Computed values

* Ru in P63/mmc, no. 194, Ti randomly substituted for Ru, N_defects/N_sites = 6.2/100: PBEsol rms displacement u_rms of atoms from their lattice sites 0.03 Å, largest eigenvalue of the strain tensor relative to the volume-matched perfect crystal, in any cell, accurate to within 2 points 0.2 %
* c-Si, complex formed by interstitial O and a substitutional Te impurity, total magnetization (μB): 0 for q = +2, 1 for q = +1: DD-r2SCAN (remark: such values missed their lab check) vertical photoluminescence energy for electron capture at charge +2 0.40 eV, vertical defect-to-conduction-band transition energy, initial charge +1 0.48 eV, vertical optical emission energy, defect to valence band, charge +1 before capture 0.67 eV, vertical valence-band-to-defect transition energy, initial charge +2 0.75 eV
* Mo in Im-3m, cleavage through a sheet of Au on Mo sites in the (100) plane, 2.52 Au per nm² or 1 per 4 primitive cells of the plane, neutral cell, cut between atomic planes 1.58 Å apart: r2SCAN+rVV10 on r2SCAN geometries (remark: not checked against measurements; r2SCAN probably overstates the clean faces' magnetism) rigid ΔW_sep per Au atom (doped minus pure crystal) -2.88 eV, peak cohesive stress in unrelaxed cleavage, approximated by the stress at r2SCAN's peak-stress opening 38.5 GPa, estimated change in peak cohesive stress (σ_max − σ_max,pure)/σ_max,pure at the r2SCAN peak-traction opening -13.7 %
* Br-covered Ir(100) at a coverage of 6.8 Br atoms/nm², starting from the clean surface, reaction HBr(g) → Br(surface) + 1/2 H2(g), surface unit cell of 1.18 nm²: r2SCAN+rVV10 (remark: this method missed its lab check) mean energy of reaction for building up this coverage from zero -1.70 eV